wurtzite AlN(0001) film sandwiched between O-terminated IrO2(101) electrodes under short-circuit conditions, 8 cation planes thick, rutile IrO2 strained to fit the film, single domain, polarized from bottom to top, with one N moved from the film's outermost layer into the electrode at the bottom interface, one per 50 Å², neutral cell, planes counted from the interface that the polarization points away from by r2SCAN+rVV10 (remark: not checked against measurements; an electrode reconstructed; the vacancy moved or changed its form; the defect is spread over several sites) => layer-resolved defect-induced band shift vs. E_F (cation layer 1) 0.10 eV, layer-resolved defect-induced band shift vs. E_F (cation layer 2) 0.12 eV, layer-resolved defect-induced band shift vs. E_F (cation layer 3) 0.11 eV, layer-resolved defect-induced band shift vs. E_F (cation layer 4) 0.09 eV, layer-resolved defect-induced band shift vs. E_F (cation layer 5) 0.07 eV, layer-resolved defect-induced band shift vs. E_F (cation layer 6) 0.05 eV
a shorted capacitor of polar (Pca21) Hf0.5Zr0.5O2 (001) between O-ended RuO2(100) electrodes, 8 cation planes thick, ordered alloy, rutile RuO2 strained to fit the film, abrupt single-domain model, polarization counted from cubic fluorite, polarized from bottom to top, with one O vacancy in the outermost layer at the top interface, one per 79 Å², neutral cell, planes counted from the interface that the polarization points away from by r2SCAN+rVV10 (remark: not checked against measurements; the film became distorted at an interface) => layer-resolved defect-induced band shift vs. E_F (cation layer 1) -0.08 eV, layer-resolved defect-induced band shift vs. E_F (cation layer 2) -0.06 eV, layer-resolved defect-induced band shift vs. E_F (cation layer 3) -0.05 eV, layer-resolved defect-induced band shift vs. E_F (cation layer 4) -0.10 eV, layer-resolved defect-induced band shift vs. E_F (cation layer 5) -0.14 eV, layer-resolved defect-induced band shift vs. E_F (cation layer 6) -0.19 eV
a shorted capacitor of polar (Pca21) Hf0.5Zr0.5O2 (001) between O-ended IrO2(100) electrodes, 8 cation planes thick, ordered alloy, rutile IrO2 strained to fit the film, abrupt single-domain model, polarization counted from cubic fluorite, polarized from bottom to top, with one O moved from the film's outermost layer into the electrode at the bottom interface, one per 79 Å², neutral cell, planes counted from the interface that the polarization points away from by r2SCAN+rVV10 (remark: not checked against measurements; the defect is spread over several sites; the film became distorted at an interface) => layer-resolved defect-induced band shift vs. E_F (cation layer 1) -0.22 eV, layer-resolved defect-induced band shift vs. E_F (cation layer 2) -0.41 eV, layer-resolved defect-induced band shift vs. E_F (cation layer 3) -0.37 eV, layer-resolved defect-induced band shift vs. E_F (cation layer 4) -0.25 eV, layer-resolved defect-induced band shift vs. E_F (cation layer 5) -0.22 eV, layer-resolved defect-induced band shift vs. E_F (cation layer 6) -0.17 eV
polar Pca2_1 Hf0.5Zr0.5O2(001) slab between two RhAl(110) electrodes held at the same potential, 8 cation planes thick, ordered alloy, CsCl-type RhAl strained to fit the film, abrupt single-domain model, polarization counted from cubic fluorite, polarized from bottom to top, with one O vacancy in the outermost layer at the bottom interface, one per 79 Å², neutral cell, planes counted from the interface that the polarization points away from by r2SCAN+rVV10 (remark: not checked against measurements) => layer-resolved defect-induced band shift vs. E_F (cation layer 1) -0.10 eV, layer-resolved defect-induced band shift vs. E_F (cation layer 2) -0.08 eV, layer-resolved defect-induced band shift vs. E_F (cation layer 3) -0.07 eV, layer-resolved defect-induced band shift vs. E_F (cation layer 4) -0.04 eV, layer-resolved defect-induced band shift vs. E_F (cation layer 5) -0.02 eV, layer-resolved defect-induced band shift vs. E_F (cation layer 6) -0.01 eV
polar o-phase (Pca21) Hf0.5Zr0.5O2 (111) layer between two grounded Rh (111) contacts, 6 cation planes thick, ordered alloy, fcc Rh strained to fit the film, abrupt single-domain model, polarization counted from cubic fluorite, polarized from bottom to top, with one O vacancy just under cation plane 2 from the bottom (by its place in the cubic fluorite), on a site that is threefold in the bulk, one per 45 Å², neutral cell, planes counted from the interface that the polarization points away from by r2SCAN+rVV10 (remark: not checked against measurements; the defect is spread over several sites) => layer-resolved defect-induced band shift vs. E_F (cation layer 1) -0.32 eV, layer-resolved defect-induced band shift vs. E_F (cation layer 2) -0.31 eV, layer-resolved defect-induced band shift vs. E_F (cation layer 3) -0.28 eV, layer-resolved defect-induced band shift vs. E_F (cation layer 4) -0.13 eV, layer-resolved defect-induced band shift vs. E_F (cation layer 5) -0.08 eV, layer-resolved defect-induced band shift vs. E_F (cation layer 6) -0.03 eV
polar o-phase (Pca21) Hf0.5Zr0.5O2 (001) layer between two grounded Si-terminated MoSi2 (001) contacts, 8 cation planes thick, ordered alloy, tetragonal MoSi2 strained to fit the film, abrupt single-domain model, polarization counted from cubic fluorite, polarized from bottom to top, with one O moved from the film's outermost layer into the electrode at the top interface, one per 53 Å², neutral cell, planes counted from the interface that the polarization points away from by r2SCAN+rVV10 (remark: not checked against measurements) => layer-resolved defect-induced band shift vs. E_F (cation layer 1) -0.11 eV, layer-resolved defect-induced band shift vs. E_F (cation layer 2) -0.22 eV, layer-resolved defect-induced band shift vs. E_F (cation layer 3) -0.33 eV, layer-resolved defect-induced band shift vs. E_F (cation layer 4) -0.43 eV, layer-resolved defect-induced band shift vs. E_F (cation layer 5) -0.52 eV, layer-resolved defect-induced band shift vs. E_F (cation layer 6) -0.60 eV
wurtzite Al0.67Sc0.33N(0001) film sandwiched between Si-terminated NiSi2(111) electrodes under short-circuit conditions, 8 cation planes thick, ordered alloy with zigzag chains of the rarer cation, fluorite-type NiSi2 strained to fit the film, abrupt single-domain model, polarized from bottom to top, with one N moved from the film's outermost layer into the electrode at the top interface, one per 83 Å², neutral cell, planes counted from the interface that the polarization points away from by r2SCAN+rVV10 (remark: not checked against measurements) => layer-resolved defect-induced band shift vs. E_F (cation layer 1) -0.07 eV, layer-resolved defect-induced band shift vs. E_F (cation layer 2) -0.12 eV, layer-resolved defect-induced band shift vs. E_F (cation layer 3) -0.19 eV, layer-resolved defect-induced band shift vs. E_F (cation layer 4) -0.25 eV, layer-resolved defect-induced band shift vs. E_F (cation layer 5) -0.33 eV, layer-resolved defect-induced band shift vs. E_F (cation layer 6) -0.37 eV
a shorted capacitor of polar (Pca21) Hf0.5Zr0.5O2 (001) between W(110) electrodes, 8 cation planes thick, ordered alloy, bcc W strained to fit the film, abrupt single-domain model, polarization counted from cubic fluorite, polarized from bottom to top, with one O moved from the film's outermost layer into the electrode at the bottom interface, one per 79 Å², neutral cell, planes counted from the interface that the polarization points away from by r2SCAN+rVV10 (remark: not checked against measurements; the moved atom left the layer that it was put in) => layer-resolved defect-induced band shift vs. E_F (cation layer 1) 0.10 eV, layer-resolved defect-induced band shift vs. E_F (cation layer 2) 0.03 eV, layer-resolved defect-induced band shift vs. E_F (cation layer 3) 0.05 eV, layer-resolved defect-induced band shift vs. E_F (cation layer 4) 0.05 eV, layer-resolved defect-induced band shift vs. E_F (cation layer 5) 0.04 eV, layer-resolved defect-induced band shift vs. E_F (cation layer 6) 0.03 eV